Simulation summary

intermetallic NiInCu (I4mm), at 3 gigapascals by r²SCAN+rVV10 => density of states N(E) averaged over approximately E_F ± 0.2 eV 0.456 states/eV per atom, average electron speed at the Fermi level 7.250 10⁵ m/s
intermetallic In₂PtBi₂ (C2/c), biaxially strained by +3.6% in the (001) plane by GGA-PBEsol (remark: doubtful) => density of states N(E) averaged over approximately E_F ± 0.2 eV 0.542 states/eV per atom
nickeline (NiAs) (P63/mmc), +0.75% uniaxial strain along [11-20] by GGA-PBE => density of states N(E) averaged over approximately E_F ± 0.2 eV 0.602 states/eV per atom, E_strain 0.301 meV/atom, uniaxial stress (tension positive) 0.798 GPa
intermetallic AgIn₂Sn₂ (I4mm) by PBE+D3(BJ) => density of states N(E) averaged over approximately E_F ± 0.2 eV 0.454 states/eV per atom
ordered Hf₀.₂₅Ti₀.₇₅N (Cmmm), +0.75% shear deformation between [100] and [010] by GGA-PBEsol => density of states N(E) averaged over approximately E_F ± 0.2 eV 0.400 states/eV per atom, E_strain 0.277 meV/atom, stress in shear 1.179 GPa
B2 CoAl (Pm-3m), on the lattice of CoFe by revPBE => density of states N(E) averaged over approximately E_F ± 0.2 eV 0.383 states/eV per atom, maximum spin magnetic moment on a single atom 0.000 μB
palladium cobalt silicide PdCoSi (P-62m) by DFT-LDA => density of states N(E) averaged over approximately E_F ± 0.2 eV 0.839 states/eV per atom
Sn₂Ge₂Se₃Te₃ (Cm), fixed Pb₂Ge₂Se₃Te₃ cell by DFT-LDA => density of states N(E) averaged over approximately E_F ± 0.2 eV 0.446 states/eV per atom
intermetallic NbRuCoAl (P4mm), biaxially strained by -2.4% in the (001) plane by DFT-LDA => density of states N(E) averaged over approximately E_F ± 0.2 eV 0.873 states/eV per atom, average electron speed at the Fermi level 2.657 10⁵ m/s
titanium vanadium silicide Ti₃VSi₄ (Pmmm), (010) plane strained biaxially by +3%, remaining dimensions unchanged by GGA-PBE (remark: doubtful: the average over energy may be far from the value at the Fermi level itself, and can even change the other way) => density of states N(E) averaged over approximately E_F ± 0.2 eV 0.714 states/eV per atom
ZnSiAsSb (R3m), biaxially strained by -1% in the (0001) plane by PBE+D3(BJ) => density of states N(E) averaged over approximately E_F ± 0.2 eV 0.345 states/eV per atom, average electron speed at the Fermi level 4.441 10⁵ m/s
tetragonal titanium hydride, (001) plane strained biaxially by +1.6%, remaining dimensions unchanged by GGA-PBEsol => density of states N(E) averaged over approximately E_F ± 0.2 eV 0.351 states/eV per atom, average electron speed at the Fermi level 2.670 10⁵ m/s, E_strain 3.354 meV/atom, half-trace of the in-plane stress tensor (compression negative) 5.252 GPa
Ta3Nb2C5 (C2/m) by r²SCAN => density of states N(E) averaged over approximately E_F ± 0.2 eV 0.319 states/eV per atom
chromium tungsten nitride CrWN₂ (Pmm2), +1.5% shear deformation between [010] and [001] by GGA-PBEsol (remark: doubtful) => density of states N(E) averaged over approximately E_F ± 0.2 eV 0.612 states/eV per atom, average electron speed at the Fermi level 3.423 10⁵ m/s, E_strain 1.555 meV/atom, stress in shear 3.668 GPa
intermetallic LaScIn₆ (P4/mmm) by GGA-PBEsol (remark: doubtful) => density of states N(E) averaged over approximately E_F ± 0.2 eV 0.472 states/eV per atom
intermetallic AgCuAu₂Sn₂ (Immm), uniaxial strain ∥ [001]: -1.5% by PBE+D3(BJ) => density of states N(E) averaged over approximately E_F ± 0.2 eV 0.325 states/eV per atom
calcium rhodium oxide CaRhO₃ (Cmcm) by GGA-PBEsol => density of states N(E) averaged over approximately E_F ± 0.2 eV 0.470 states/eV per atom, spin polarization near E_F -33.98 %, maximum spin magnetic moment on a single atom 0.545 μB
hafnium tungsten tantalum carbide HfWTaC₃ (P3m1) by GGA-PBE => density of states N(E) averaged over approximately E_F ± 0.2 eV 0.340 states/eV per atom
Sr3Hg3As2P (P-6) by PBE+SOC => density of states N(E) averaged over approximately E_F ± 0.2 eV 0.376 states/eV per atom
niobium chromium carbide Nb₃Cr₃C₄ (P4mm), at 2.5 gigapascals by AM05 => density of states N(E) averaged over approximately E_F ± 0.2 eV 0.840 states/eV per atom, spin polarization near E_F 13.59 %, maximum spin magnetic moment on a single atom 1.968 μB
Co2ZrSi2 (I4/mmm) by r²SCAN => density of states N(E) averaged over approximately E_F ± 0.2 eV 0.426 states/eV per atom
molybdenum chromium nitride Mo₃CrN₄ (P-6m2) by optB88-vdW => density of states N(E) averaged over approximately E_F ± 0.2 eV 0.516 states/eV per atom
ZnGeN2 (Ima2) by GGA-PBEsol => density of states N(E) averaged over approximately E_F ± 0.2 eV 0.096 states/eV per atom
intermetallic TlGaBi₂ (P3m1), fixed InGaBi₂ cell by GGA-PBEsol => density of states N(E) averaged over approximately E_F ± 0.2 eV 0.195 states/eV per atom